compound & symmetry & case & theory & remark & surface energy σ [J/m²] \\
\hline
(11-20) CoNiCu2 surface & P-6m2 & 4.9 Å thick layer & HISS & doubtful: it includes the strain energy of another functional's geometry & 1.07 \\
(0 1 0) MgHf5N6 surface & C2/m & 14.2 Å thick layer & PBEsol & - & 3.40 \\
(1 0 0) Li2HgSiSe4 surface & I-42m & 5.7 Å thick layer & HSE06 & - & 0.46 \\
(10-11) Co5Te6 surface & R-3 & 10.8 Å thick layer & HSE06 & doubtful: it includes the strain energy of another functional's geometry & 0.68 \\
(1 1 0) KHSeO3 surface & P-1 & 10.0 Å thick layer & LDA & - & 0.36 \\
Nb8Ir & I4/mmm & (100) surface, 9.7 Å film & vdW-DF2 & doubtful: it includes the strain energy of another functional's geometry & 2.50 \\
(0 0 1) Ti4Nb3 surface & I4/mmm & 11.1 Å thick layer & MACE-MPA-0 (machine-learned potential) & - & 2.32 \\
YC & C2/m & (010) surface, 8.7 Å film & HSE12s & doubtful: it includes the strain energy of another functional's geometry & 1.48 \\
(1 0 0) YPtAg2 surface & I4/mmm & 4.0 Å thick layer & N12 & doubtful: it includes the strain energy of another functional's geometry & 1.34 \\
(1 0 1) ordered Hf2Ge0.5Si0.5 surface & P4/mcc & 10.2 Å thick layer & TM & doubtful: it includes the strain energy of another functional's geometry & 2.52 \\
(11-20) Ta3W3Mo surface & R3m & 6.8 Å thick layer & HSE06 & doubtful: it includes the strain energy of another functional's geometry & 3.30 \\
(1 0 0) TeO2 surface & Ima2 & 10.4 Å thick layer & MACE-MPA-0 (machine-learned potential) & doubtful: the cells may differ in a second way, such as a distortion that only some of them made, so their differences needn't come from the stated change & 0.32 \\
SrNi2P2 & I4/mmm & (100) surface, 7.8 Å film & r2SCAN & - & 0.99 \\
(0 1 0) Ba6Mg5Ag surface & Cmmm & 9.0 Å thick layer & HISS & doubtful: it includes the strain energy of another functional's geometry & 0.47 \\
(0 0 1) LiInSi2O6 pyroxene surface & - & 7.6 Å thick layer & SevenNet-0 (machine-learned potential) & doubtful: the cell's symmetry or starting geometry may have kept it from a lower structure & 1.27 \\
Ti2CuAl & P21/m & (001) surface, 22.5 Å film & EAM (force field) & - & 1.62 \\